DFT results

Formula  Space group  Theory  Remark  Result
cubic SrF2(111) covered by rhombohedral Sb2Te3(0001)  -  r2SCAN+rVV10  -  ideal work of separation (W_sep) 0.258 J/m2; minimum distance across the interface d_min 3.73 Å; interface dipole barrier -0.0652 eV
junction between Si1−xGex (x = 0.8125) and Ge, (110) orientation, at the in-plane lattice constant of Ge  -  HSE06 + SOC  -  conduction band discontinuity ΔE_c (positive if higher in the second layer) 0.0402 eV; valence band discontinuity ΔE_v (positive if higher in the first layer) -0.128 eV; calculated band gap of the first layer 0.804 eV; calculated band gap of the second layer 0.716 eV
low-pressure Mg3BN3(10-10) covered by hexagonal Ho(10-10)  -  r2SCAN+rVV10  -  minimum distance across the interface d_min 2.40 Å; interface dipole barrier 1.18 eV
trigonal SrAs2O6  P-31m  r²SCAN  -  magnetic moment 0.00 μ_B/atom
film of monoclinic LaNbO4(010) on TiO2(101) [I4_1/amd]  -  r2SCAN+rVV10 with HSE06 band edges  -  valence band discontinuity ΔE_v (positive if higher in the film) -0.297 eV; conduction band discontinuity ΔE_c (positive if higher in the film) 1.37 eV
hexagonal InN(11-20) covered by rhombohedral BaTiO3(11-20)  -  r2SCAN+rVV10  -  ideal work of separation (W_sep) 1.27 J/m2; minimum distance across the interface d_min 2.10 Å; interface dipole barrier -0.897 eV
body-centered cubic Mo(111) covered by hexagonal V2AlC(0001)  -  r2SCAN+rVV10  -  ideal work of separation (W_sep) 4.52 J/m2; minimum distance across the interface d_min 2.33 Å; contact potential difference Φ(film) − Φ(substrate) 0.876 eV
cubic TiIr3(100)/cubic GaSb(100) interface  -  r2SCAN+rVV10 with HSE06 band edges  this method failed a lab check: a barrier's change between two metals on one substrate  Φ_Bn 0.707 eV; Φ_Bp -0.0923 eV